We ran r2SCAN+rVV10 on trisilylamine adsorbed on α-quartz SiO2(0001) with 9.7 geminal silanols per nm² (coverage 0.70 per nm², intact) and found that its surface preparation energy (distortion to the adsorption geometry) is 0.01 eV, its E_def(adsorbate) is 0.03 eV, its interaction energy of the deformed adsorbate and surface is -0.53 eV and its change in nonlocal dispersion energy on adsorption is -0.31 eV.